Calculated properties

clean (111) surface of copper, reaction [CHO2]* + Ru(tmm)(CO)3 → [CHO2]Ru(tmm)(CO)2* + CO (Ru(tmm)(CO)3 = tricarbonyl(trimethylenemethane)ruthenium) at a full inhibitor layer of HCOOH (bound by HCOOH → CHO2* + ½ H2; 6.7 per nm²), less one molecule per cell,, in-plane cell area 1.48 nm² by r2SCAN+rVV10 => d(Ru–O) of the reacting pair at the TS 2.68 Å, d(Ru–C) of the reacting pair at the TS 2.57 Å
wurtzite-structure (B4) CoO(0001) with 5.7 bridging OH per nm², standing in for the native oxide of cobalt, reaction Ru(tmm)(CO)3 → Ru(tmm)(CO)2* + CO (Ru(tmm)(CO)3 = tricarbonyl(trimethylenemethane)ruthenium) at a full inhibitor layer of (dimethylamino)trimethylsilane (bound by SiMe3(NMe2) + H* → SiC3H9* + C2H7N; 2.8 per nm²), less one molecule per cell,, in-plane cell area 1.40 nm² by r2SCAN+rVV10 => d(Ru–O) of the reacting pair at the TS 2.70 Å, d(Ru–C) of the reacting pair at the TS 2.87 Å
a-InGaZnO₄ with an OH site density of 6.9 sites/nm², reaction Ru(tmm)(CO)3 → Ru(tmm)(CO)2* + CO (Ru(tmm)(CO)3 = tricarbonyl(trimethylenemethane)ruthenium) at a full inhibitor layer of aniline (bound by aniline + OH* → C6H6N* + H2O; 4.3 per nm²), less one molecule per cell,, in-plane cell area 1.16 nm² by r2SCAN+rVV10 (remark: one patch of a glass that a learned potential made; the slab has a lower form) => d(Ru–O) of the reacting pair at the TS 2.65 Å, d(Ru–C) of the reacting pair at the TS 2.88 Å
disordered RuO₂ layer on Ru(0001), with 3.8 OH per nm² (a model of ruthenium's native oxide), reaction [C4H11O3P]* + Ru(tmm)(CO)3 → [C4H11O3P]Ru(tmm)(CO)2* + CO (Ru(tmm)(CO)3 = tricarbonyl(trimethylenemethane)ruthenium) at a full inhibitor layer of butylphosphonic acid (bound by BuPO3H2 + OH* → PC4H10O3* + H2O; 3.8 per nm²), less one molecule per cell,, in-plane cell area 1.57 nm² by r2SCAN+rVV10 (remark: an unconfirmed saddle; one patch of a glass that a learned potential made; the reference layer relaxed to a lower form) => d(Ru–O) of the reacting pair at the TS 2.22 Å, d(Ru–C) of the reacting pair at the TS 2.68 Å